DFT results

An O atom (neighbours In at 2.04 Å (which has 4 O), In at 2.15 Å (6 O), In at 2.20 Å (5 O), In at 2.24 Å (6 O); 2.71 Å from the defect) at an O vacancy (charge +1; the missing O was bonded to 3 In and 1 Ga; nearest metals In at 1.9 Å, Ga at 2.2 Å, In at 2.7 Å, In at 3.4 Å and In at 3.6 Å) in amorphous indium gallium zinc oxide with an atomic ratio of In:Ga:Zn = 2:1:1 was studied in LAK on r²SCAN geometries (remark: a learned potential made the glass; this form is never the stable one in HSE06), where its s-like net spin within the atom's PAW radius equals 0.007 electrons and its l = 1 projected spin population in the atom's PAW augmentation sphere equals 0.053 electrons.

Within LAK on r²SCAN geometries, a Ga atom (neighbours O at 1.88, 1.91 and 1.96 Å; nearest metal Zn at 2.94 Å; 1.93 Å from the defect) with the most spin in its sphere at an O vacancy (charge +1; the missing O was bonded to 1 In, 1 Ga and 1 Zn; nearest metals Ga at 1.9 Å, Zn at 2.0 Å, In at 2.9 Å, Ga at 3.1 Å and Ga at 3.2 Å) in amorphous indium gallium zinc oxide with an atomic ratio of In:Ga:Zn = 1:2:1 (remark: a learned potential made the glass; this form is never the stable one in HSE06) is found to have a s-like net spin within the atom's PAW radius of 0.120 electrons, a l = 1 projected spin population in the atom's PAW augmentation sphere of 0.101 electrons and an atomic d spin population ρd within the PAW radius of 0.006 electrons.

Within LAK on r²SCAN geometries, a Zn atom (neighbours O at 1.92, 2.01 and 2.10 Å; H at 1.74 Å; nearest metal Zn at 2.91 Å; 1.74 Å from the defect) at an O vacancy holding one H (charge 0; as H on metal; the missing O was bonded to 2 In and 2 Zn; nearest metals In at 1.8 Å, In at 2.2 Å, Zn at 2.3 Å, Zn at 2.5 Å and Ga at 4.0 Å) in a-InGaZnO4 (low density, 5.24 g/cc) (remark: a learned potential made the glass; this form is never the stable one in HSE06) is found to have a s-like net spin within the atom's PAW radius of 0.009 electrons, a l = 1 projected spin population in the atom's PAW augmentation sphere of 0.014 electrons and an atomic d spin population ρd within the PAW radius of 0.006 electrons.

Within HSE06 on r²SCAN geometries, a Ga atom (neighbours O at 1.84, 1.85 and 1.91 Å; nearest metal Ga at 2.96 Å; 1.61 Å from the defect) with the most spin in its sphere at an O vacancy (charge +1; the missing O was bonded to 1 Ga and 3 Zn; nearest metals Ga at 1.6 Å, Zn at 2.3 Å, Zn at 2.4 Å, Zn at 2.5 Å and Ga at 3.5 Å) in a-GaZnO (Ga:Zn = 1:2) (remark: a learned potential made the glass; this form is never the stable one in HSE06) is found to have a s-like net spin within the atom's PAW radius of 0.100 electrons, a l = 1 projected spin population in the atom's PAW augmentation sphere of 0.111 electrons and an atomic d spin population ρd within the PAW radius of 0.010 electrons.

Within r2SCAN, a Ga atom (neighbours O at 1.81, 1.82, 1.85 and 1.91 Å; nearest metal Zn at 2.97 Å; 4.33 Å from the defect) at an O vacancy (charge +1; the missing O was bonded to 3 Ga; nearest metals Ga at 1.6 Å, Ga at 1.9 Å, Ga at 2.7 Å, Zn at 3.2 Å and Zn at 3.2 Å) in a-GaZnO (Ga:Zn = 1:1) (remark: a learned potential made the glass; this form is never the stable one in HSE06) is found to have a s-like net spin within the atom's PAW radius of 0.001 electrons, a l = 1 projected spin population in the atom's PAW augmentation sphere of 0.002 electrons and an atomic d spin population ρd within the PAW radius of 0.002 electrons.

Within r2SCAN, an In atom (neighbours O at 2.05, 2.06, 2.10, 2.22 and 2.42 Å; nearest metal Zn at 2.92 Å; 4.22 Å from the defect) at interstitial H (charge 0; as H on metal; nearest metals Zn at 1.7 Å, Zn at 1.7 Å, Zn at 2.4 Å, Zn at 2.5 Å and Zn at 2.9 Å) in amorphous In-Zn oxide (In:Zn = 1:5) (remark: a learned potential made the glass; the structure isn't a minimum in HSE06; this form is never the stable one in HSE06) is found to have a s-like net spin within the atom's PAW radius of -0.001 electrons, a l = 1 projected spin population in the atom's PAW augmentation sphere of 0.000 electrons and an atomic d spin population ρd within the PAW radius of 0.001 electrons.

Within LAK on r²SCAN geometries, a Zn atom (neighbours O at 1.83, 1.85 and 1.97 Å; nearest metal Zn at 2.66 Å; 2.31 Å from the defect) at an O vacancy (charge +1; the missing O was bonded to 1 In and 3 Zn; nearest metals In at 2.2 Å, Zn at 2.2 Å, Zn at 2.3 Å, Zn at 2.5 Å and Zn at 3.7 Å) in amorphous indium gallium zinc oxide with an atomic ratio of In:Ga:Zn = 2:1:2 (remark: a learned potential made the glass; it may ionize in a larger cell; this form is never the stable one in HSE06) is found to have a s-like net spin within the atom's PAW radius of 0.000 electrons, a l = 1 projected spin population in the atom's PAW augmentation sphere of 0.002 electrons and an atomic d spin population ρd within the PAW radius of 0.007 electrons.

Within r2SCAN, an O atom (neighbours Zn at 1.94 Å (which has 3 O), Zn at 1.97 Å (4 O), Zn at 2.00 Å (4 O), Zn at 2.12 Å (5 O); 3.02 Å from the defect) at an O vacancy (charge +1; the missing O was bonded to 1 In, 1 Ga and 2 Zn; nearest metals Zn at 1.8 Å, Zn at 1.9 Å, Ga at 2.3 Å, In at 2.5 Å and Zn at 2.8 Å) in amorphous indium gallium zinc oxide with an atomic ratio of In:Ga:Zn = 1:3:6 (remark: a learned potential made the glass; this form is never the stable one in HSE06) is found to have a s-like net spin within the atom's PAW radius of 0.005 electrons and a l = 1 projected spin population in the atom's PAW augmentation sphere of 0.049 electrons.

Within r2SCAN, a Ga atom (neighbours O at 1.83, 1.86 and 1.87 Å; nearest metal Zn at 2.64 Å; 4.53 Å from the defect) with the most spin in its sphere at an O vacancy holding one H (charge 0; as H on metal; the missing O was bonded to 2 Ga and 1 Zn; nearest metals Ga at 1.9 Å, Ga at 2.0 Å, Zn at 2.1 Å, Ga at 2.6 Å and Zn at 3.1 Å) in a-GaZnO (Ga:Zn = 2:1) (remark: a learned potential made the glass; this form is never the stable one in HSE06) is found to have a s-like net spin within the atom's PAW radius of 0.111 electrons, a l = 1 projected spin population in the atom's PAW augmentation sphere of 0.111 electrons and an atomic d spin population ρd within the PAW radius of 0.007 electrons.

Within LAK on r²SCAN geometries, a Zn atom (neighbours O at 2.00, 2.01, 2.01 and 2.08 Å; H at 2.13 Å; nearest metal Zn at 2.91 Å; 2.13 Å from the defect) at interstitial H (charge 0; as H on metal; nearest metals Zn at 1.7 Å, Zn at 2.1 Å, Zn at 2.5 Å, Zn at 2.8 Å and Zn at 3.1 Å) in a-InZnO (In:Zn = 1:3) (remark: a learned potential made the glass; the structure isn't a minimum in HSE06; this form is never the stable one in HSE06) is found to have a s-like net spin within the atom's PAW radius of -0.004 electrons, a l = 1 projected spin population in the atom's PAW augmentation sphere of -0.001 electrons and an atomic d spin population ρd within the PAW radius of 0.021 electrons.

A Ga atom (neighbours O at 1.85, 1.85, 1.88 and 1.88 Å; nearest metal Ga at 3.02 Å; 2.41 Å from the defect) at an O vacancy holding two H (charge +1; as two H on metals; the missing O was bonded to 3 Ga and 1 Zn; nearest metals Ga at 1.8 Å, Ga at 2.0 Å, Ga at 2.4 Å, Zn at 2.5 Å and Ga at 3.5 Å) in amorphous indium gallium zinc oxide with an atomic ratio of In:Ga:Zn = 1:4:1 was studied in HSE06 on r²SCAN geometries (remark: a learned potential made the glass; the structure isn't a minimum in HSE06; this form is never the stable one in HSE06), where its s-like net spin within the atom's PAW radius equals -0.001 electrons, its l = 1 projected spin population in the atom's PAW augmentation sphere equals -0.002 electrons and its atomic d spin population ρd within the PAW radius equals -0.001 electrons.

An H atom (neighbours Zn at 1.72 Å (which has 4 O), In at 2.30 Å (6 O); nearest O at 2.40 and 2.52 Å) with the most spin in its sphere at interstitial H (charge 0; as H on metal; nearest metals Zn at 1.7 Å, In at 2.3 Å, Zn at 2.4 Å, Zn at 2.6 Å and In at 3.2 Å) in amorphous In-Zn oxide (In:Zn = 2:1) was studied in HSE06 on r²SCAN geometries (remark: a learned potential made the glass; the structure isn't a minimum in HSE06; this form is never the stable one in HSE06), where its s-like net spin within the atom's PAW radius equals 0.240 electrons.

Within LAK on r²SCAN geometries, an O atom (neighbours Zn at 1.92 Å (which has 4 O), Zn at 2.08 Å (5 O), Zn at 2.14 Å (5 O), In at 2.19 Å (6 O); 2.4 Å from the defect) at interstitial H (charge 0; as H on metal; nearest metals Zn at 1.8 Å, Zn at 1.8 Å, Zn at 1.8 Å, In at 2.9 Å and Zn at 3.3 Å) in amorphous indium gallium zinc oxide with an atomic ratio of In:Ga:Zn = 5:1:6 (remark: a learned potential made the glass; the structure isn't a minimum in HSE06; this form is never the stable one in HSE06) is found to have a s-like net spin within the atom's PAW radius of 0.003 electrons and a l = 1 projected spin population in the atom's PAW augmentation sphere of 0.111 electrons.

An In atom (neighbours O at 2.16, 2.17, 2.20, 2.24, 2.37 and 2.46 Å; nearest metal In at 3.08 Å; 5.22 Å from the defect) at an O vacancy (charge +1; the missing O was bonded to 2 In and 2 Ga; nearest metals Ga at 1.9 Å, In at 2.0 Å, In at 2.6 Å, Ga at 2.7 Å and Zn at 3.0 Å) in amorphous indium gallium zinc oxide with an atomic ratio of In:Ga:Zn = 2:3:1 was studied in r2SCAN (remark: a learned potential made the glass; this form is never the stable one in HSE06), where its s-like net spin within the atom's PAW radius equals 0.001 electrons, its l = 1 projected spin population in the atom's PAW augmentation sphere equals 0.000 electrons and its atomic d spin population ρd within the PAW radius equals 0.000 electrons.

Within LAK on r²SCAN geometries, a Ga atom (neighbours O at 1.88, 1.89, 1.90, 2.01 and 2.09 Å; nearest metal Ga at 2.80 Å; 4.26 Å from the defect) at an O vacancy (charge +1; the missing O was bonded to 2 Ga; nearest metals Ga at 1.8 Å, Ga at 1.9 Å, Ga at 2.6 Å, Ga at 3.6 Å and Ga at 3.6 Å) in Ga2O3 in the amorphous state (remark: a learned potential made the glass; the structure isn't a minimum in HSE06; this form is never the stable one in HSE06) is found to have a s-like net spin within the atom's PAW radius of 0.001 electrons, a l = 1 projected spin population in the atom's PAW augmentation sphere of 0.002 electrons and an atomic d spin population ρd within the PAW radius of 0.001 electrons.

Within LAK on r²SCAN geometries, an In atom (neighbours O at 2.11, 2.18, 2.19, 2.19, 2.28 and 2.52 Å; nearest metal Zn at 3.03 Å; 4.16 Å from the defect) at interstitial H (charge 0; as H on metal; nearest metals Zn at 1.7 Å, In at 2.2 Å, Zn at 2.6 Å, Ga at 3.0 Å and Ga at 3.2 Å) in amorphous indium gallium zinc oxide with an atomic ratio of In:Ga:Zn = 5:1:3 (remark: a learned potential made the glass; the structure isn't a minimum in HSE06; this form is never the stable one in HSE06) is found to have a s-like net spin within the atom's PAW radius of -0.001 electrons, a l = 1 projected spin population in the atom's PAW augmentation sphere of 0.001 electrons and an atomic d spin population ρd within the PAW radius of 0.000 electrons.

A Zn atom (neighbours O at 1.89, 1.95 and 1.99 Å; nearest metal Zn at 2.89 Å; 1.95 Å from the defect) at an O vacancy (charge +1; the missing O was bonded to 1 In and 3 Zn; nearest metals Zn at 1.7 Å, Zn at 1.9 Å, In at 2.1 Å, Zn at 2.5 Å and Ga at 3.6 Å) in amorphous indium gallium zinc oxide with an atomic ratio of In:Ga:Zn = 1:1:4 was studied in LAK on r²SCAN geometries (remark: a learned potential made the glass; it may ionize in a larger cell; this form is never the stable one in HSE06), where its s-like net spin within the atom's PAW radius equals 0.018 electrons, its l = 1 projected spin population in the atom's PAW augmentation sphere equals 0.025 electrons and its atomic d spin population ρd within the PAW radius equals 0.012 electrons.

An H atom (neighbours Ga at 1.67 Å (which has 4 O), Ga at 1.94 Å (4 O); nearest O at 2.43 and 2.52 Å) at an O vacancy holding two H (charge +1; as one H on metal and a hydroxyl; the missing O was bonded to 3 Ga; nearest metals Ga at 1.8 Å, Ga at 1.9 Å, Ga at 2.3 Å, Zn at 2.8 Å and Ga at 3.0 Å) in a-GaZnO (Ga:Zn = 5:1) was studied in r2SCAN (remark: a learned potential made the glass; this form is never the stable one in HSE06), where its s-like net spin within the atom's PAW radius equals 0.005 electrons.

An In atom (neighbours O at 2.05, 2.14, 2.20, 2.26 and 2.32 Å; nearest metal In at 3.29 Å; 3.48 Å from the defect) at an O vacancy (charge +1; the missing O was bonded to 3 In; nearest metals In at 2.3 Å, In at 2.4 Å, In at 2.8 Å, In at 3.0 Å and In at 3.2 Å) in amorphous In-Zn oxide (In:Zn = 5:1) was studied in LAK on r²SCAN geometries (remark: a learned potential made the glass; it may ionize in a larger cell; this form is never the stable one in HSE06), where its s-like net spin within the atom's PAW radius equals 0.005 electrons, its l = 1 projected spin population in the atom's PAW augmentation sphere equals -0.001 electrons and its atomic d spin population ρd within the PAW radius equals 0.000 electrons.

Within r2SCAN, an In atom (neighbours O at 2.06, 2.10, 2.18, 2.23, 2.32 and 2.33 Å; nearest metal Ga at 2.98 Å; 5.95 Å from the defect) at an O vacancy (charge +1; the missing O was bonded to 4 Ga; nearest metals Ga at 1.9 Å, Ga at 2.3 Å, Ga at 2.3 Å, Ga at 2.4 Å and Ga at 3.2 Å) in a-InGaO (In:Ga = 1:2) (remark: a learned potential made the glass; this form is never the stable one in HSE06) is found to have a s-like net spin within the atom's PAW radius of 0.001 electrons, a l = 1 projected spin population in the atom's PAW augmentation sphere of 0.002 electrons and an atomic d spin population ρd within the PAW radius of 0.001 electrons.

A Ga atom (neighbours O at 1.83, 1.85, 1.86 and 1.94 Å; nearest metal Zn at 2.87 Å; 4.58 Å from the defect) at an O vacancy (charge +1; the missing O was bonded to 1 In, 1 Ga and 2 Zn; nearest metals Zn at 1.8 Å, Ga at 1.9 Å, In at 2.2 Å, Zn at 2.4 Å and In at 3.4 Å) in amorphous indium gallium zinc oxide with an atomic ratio of In:Ga:Zn = 1:1:2 was studied in LAK on r²SCAN geometries (remark: a learned potential made the glass; it may ionize in a larger cell; this form is never the stable one in HSE06), where its s-like net spin within the atom's PAW radius equals 0.006 electrons, its l = 1 projected spin population in the atom's PAW augmentation sphere equals 0.004 electrons and its atomic d spin population ρd within the PAW radius equals 0.000 electrons.

Within HSE06 on r²SCAN geometries, a Zn atom (neighbours O at 1.91, 1.93, 1.99 and 2.00 Å; nearest metal Zn at 2.74 Å; 4.83 Å from the defect) at an O vacancy (charge +1; the missing O was bonded to 2 Ga and 1 Zn; nearest metals Ga at 1.6 Å, Ga at 1.9 Å, Zn at 2.1 Å, Zn at 3.8 Å and Ga at 3.8 Å) in amorphous indium gallium zinc oxide with an atomic ratio of In:Ga:Zn = 1:3:2 (remark: a learned potential made the glass; this form is never the stable one in HSE06) is found to have a s-like net spin within the atom's PAW radius of 0.003 electrons, a l = 1 projected spin population in the atom's PAW augmentation sphere of 0.002 electrons and an atomic d spin population ρd within the PAW radius of 0.001 electrons.

A Zn atom (neighbours O at 1.94, 2.10, 2.10, 2.11 and 2.19 Å; H at 1.89 Å; nearest metal Zn at 2.84 Å; 1.89 Å from the defect) at interstitial H (charge 0; as H on metal; nearest metals Zn at 1.7 Å, Zn at 1.9 Å, Zn at 2.7 Å, In at 3.0 Å and Zn at 3.1 Å) in amorphous indium gallium zinc oxide with an atomic ratio of In:Ga:Zn = 3:1:2 was studied in HSE06 on r²SCAN geometries (remark: a learned potential made the glass; the structure isn't a minimum in HSE06; this form is never the stable one in HSE06), where its s-like net spin within the atom's PAW radius equals -0.004 electrons, its l = 1 projected spin population in the atom's PAW augmentation sphere equals 0.003 electrons and its atomic d spin population ρd within the PAW radius equals 0.028 electrons.

An In atom (neighbours O at 2.03, 2.08 and 2.13 Å; nearest metal Zn at 2.66 Å; 3.22 Å from the defect) with the most spin in its sphere at an O vacancy holding one H (charge 0; as H on metal; the missing O was bonded to 3 Zn; nearest metals Zn at 1.6 Å, Zn at 1.7 Å, Zn at 2.8 Å, Zn at 3.1 Å and In at 3.2 Å) in amorphous In-Zn oxide (In:Zn = 1:2) was studied in r2SCAN (remark: a learned potential made the glass; this form is never the stable one in HSE06), where its s-like net spin within the atom's PAW radius equals 0.058 electrons, its l = 1 projected spin population in the atom's PAW augmentation sphere equals 0.080 electrons and its atomic d spin population ρd within the PAW radius equals 0.014 electrons.

Within LAK on r²SCAN geometries, an In atom (neighbours O at 2.07, 2.09, 2.13, 2.20 and 2.29 Å; H at 2.38 Å; nearest metal In at 2.92 Å; 2.38 Å from the defect) at interstitial H (charge 0; as H on metal; nearest metals Zn at 1.7 Å, In at 2.4 Å, Zn at 3.0 Å, In at 3.2 Å and Zn at 3.2 Å) in amorphous In-Ga-Zn oxide (In:Ga:Zn = 4:2:3) (remark: a learned potential made the glass; the structure isn't a minimum in HSE06; this form is never the stable one in HSE06) is found to have a s-like net spin within the atom's PAW radius of -0.004 electrons, a l = 1 projected spin population in the atom's PAW augmentation sphere of 0.001 electrons and an atomic d spin population ρd within the PAW radius of 0.007 electrons.

A Ga atom (neighbours O at 1.85, 1.86, 1.87 and 1.88 Å; nearest metal Ga at 2.73 Å; 3.91 Å from the defect) at an O vacancy (charge +1; the missing O was bonded to 1 In and 2 Ga; nearest metals Ga at 1.5 Å, Ga at 2.5 Å, In at 2.6 Å, In at 3.4 Å and Ga at 3.6 Å) in a-InGaO (In:Ga = 1:5) was studied in HSE06 on r²SCAN geometries (remark: a learned potential made the glass; this form is never the stable one in HSE06), where its s-like net spin within the atom's PAW radius equals 0.005 electrons, its l = 1 projected spin population in the atom's PAW augmentation sphere equals 0.004 electrons and its atomic d spin population ρd within the PAW radius equals 0.001 electrons.

Within HSE06 on r²SCAN geometries, an In atom (neighbours O at 2.03, 2.08, 2.08 and 2.08 Å; nearest metal Zn at 3.02 Å; 2.51 Å from the defect) at an O vacancy holding one H (charge 0; as H on metal; the missing O was bonded to 3 In and 1 Ga; nearest metals In at 1.8 Å, In at 1.9 Å, In at 2.5 Å, In at 3.3 Å and In at 3.4 Å) in amorphous indium gallium zinc oxide with an atomic ratio of In:Ga:Zn = 4:1:1 (remark: a learned potential made the glass; it may ionize in a larger cell; this form is never the stable one in HSE06) is found to have a s-like net spin within the atom's PAW radius of 0.002 electrons, a l = 1 projected spin population in the atom's PAW augmentation sphere of -0.001 electrons and an atomic d spin population ρd within the PAW radius of 0.000 electrons.

Within LAK on r²SCAN geometries, a Ga atom (neighbours O at 1.83, 1.94, 2.04 and 2.10 Å; nearest metal Ga at 2.71 Å; 1.73 Å from the defect) with the most spin in its sphere at an O vacancy (charge +1; the missing O was bonded to 1 In and 2 Ga; nearest metals Ga at 1.7 Å, Ga at 1.7 Å, In at 2.6 Å, In at 3.6 Å and In at 3.9 Å) in a-InGaO (In:Ga = 1:1) (remark: a learned potential made the glass; this form is never the stable one in HSE06) is found to have a s-like net spin within the atom's PAW radius of 0.072 electrons, a l = 1 projected spin population in the atom's PAW augmentation sphere of 0.085 electrons and an atomic d spin population ρd within the PAW radius of 0.009 electrons.

Within LAK on r²SCAN geometries, an In atom (neighbours O at 2.10, 2.15, 2.15, 2.16, 2.28 and 2.31 Å; nearest metal Zn at 2.99 Å; 3.07 Å from the defect) at interstitial H (charge 0; as H on metal; nearest metals Zn at 1.7 Å, Zn at 1.8 Å, In at 3.0 Å, In at 3.1 Å and Zn at 3.2 Å) in a-InZnO (In:Zn = 1:1) (remark: a learned potential made the glass; the structure isn't a minimum in HSE06; this form is never the stable one in HSE06) is found to have a s-like net spin within the atom's PAW radius of -0.002 electrons, a l = 1 projected spin population in the atom's PAW augmentation sphere of -0.002 electrons and an atomic d spin population ρd within the PAW radius of 0.000 electrons.

An O atom (neighbours Ga at 1.86 Å (which has 4 O), In at 2.22 Å (5 O), In at 2.24 Å (6 O); 2.43 Å from the defect) at an O vacancy (charge +1; the missing O was bonded to 2 In and 2 Ga; nearest metals In at 1.8 Å, Ga at 2.0 Å, In at 2.3 Å, Ga at 2.8 Å and Ga at 3.4 Å) in amorphous In-Ga oxide (In:Ga = 2:1) was studied in r2SCAN (remark: a learned potential made the glass; it may ionize in a larger cell; this form is never the stable one in HSE06), where its s-like net spin within the atom's PAW radius equals 0.009 electrons and its l = 1 projected spin population in the atom's PAW augmentation sphere equals 0.048 electrons.

A Zn atom (neighbours O at 1.92, 1.93, 1.99 and 2.14 Å; H at 1.88 Å; nearest metal Zn at 2.64 Å; 1.88 Å from the defect) at interstitial H (charge 0; as H on metal; nearest metals Zn at 1.6 Å, Zn at 1.7 Å, Zn at 1.9 Å, Zn at 3.2 Å and Zn at 3.2 Å) in amorphous indium gallium zinc oxide with an atomic ratio of In:Ga:Zn = 2:1:3 was studied in r2SCAN (remark: a learned potential made the glass; the structure isn't a minimum in HSE06; this form is never the stable one in HSE06), where its s-like net spin within the atom's PAW radius equals -0.004 electrons, its l = 1 projected spin population in the atom's PAW augmentation sphere equals -0.003 electrons and its atomic d spin population ρd within the PAW radius equals 0.029 electrons.